the reaction CHCHCHCHCCHCH* + O* → CHCHCCHCHCHC* + OH* on Rh(100) was studied in harmonic transition-state theory on r²SCAN+rVV10//rev-vdW-DF2 (remark: the same calculation in rev-vdW-DF2 missed its lab check on barriers), where its log₁₀(k1/s⁻¹), forward step, per site with θ = 1 for each adsorbed reactant, T = 200 °C equals 3.6, its log₁₀(k1/s⁻¹), forward step, per site with θ = 1 for each adsorbed reactant, T = 300 °C equals 5.1, its log₁₀(k1/s⁻¹), forward step, per site with θ = 1 for each adsorbed reactant, T = 400 °C equals 6.2 and its base-10 logarithm of the per-site reverse rate constant in s⁻¹ at 300 °C and unit coverages equals 2.8.
the reaction CH3OH* → CH2OH* + H* on Ru(0001) precovered with 1.9 (MeCp) per nm² (1.59 nm² cell) was studied in harmonic transition-state theory on r²SCAN+rVV10//rev-vdW-DF2 (remark: the same calculation in rev-vdW-DF2 missed its lab check on clean surfaces' barriers), where its log10 of the forward rate constant in s⁻¹ at 200 °C equals 6.8, its log10 of the forward rate constant in s⁻¹ at 300 °C equals 7.7, its log10 of the forward rate constant in s⁻¹ at 400 °C equals 8.3 and its base-10 logarithm of the per-site reverse rate constant in s⁻¹ at 300 °C and unit coverages equals 3.8.
the reaction Ir(MeCp)* → Ir* + (MeCp)* on Ir(100) was studied in harmonic transition-state theory on rev-vdW-DF2 (remark: this method missed its lab check on barriers), where its log10 of the forward rate constant in s⁻¹ at 200 °C equals -2.7, its log10 of the forward rate constant in s⁻¹ at 300 °C equals -0.2, its log10 of the forward rate constant in s⁻¹ at 400 °C equals 1.6 and its base-10 logarithm of the per-site reverse rate constant in s⁻¹ at 300 °C and unit coverages equals -0.3.
Within harmonic transition-state theory on RPBE//rev-vdW-DF2, loss of the cyclic C(CHCH3)CHCHCHCH ligand from adsorbed Mo(cyclo-C(CHCH3)CHCHCHCH) to the Mo(110) surface, leaving Mo* (remark: an adsorbate's ring lies on the surface, and has nearly left its metal) is found to have a log10 of the forward rate constant in s⁻¹ at 200 °C of 11.8, a log10 of the forward rate constant in s⁻¹ at 300 °C of 12.1 and a log10 of the forward rate constant in s⁻¹ at 400 °C of 12.2.
CHNH(a) → HCN(a) + H(a) on RuAl(110)-Al/Ru was studied in harmonic transition-state theory on rev-vdW-DF2 (remark: this method missed its lab check on barriers), where its log10 of the forward rate constant in s⁻¹ at 200 °C equals 2.2, its log10 of the forward rate constant in s⁻¹ at 300 °C equals 4.2, its log10 of the forward rate constant in s⁻¹ at 400 °C equals 5.6 and its base-10 logarithm of the per-site reverse rate constant in s⁻¹ at 300 °C and unit coverages equals -0.1.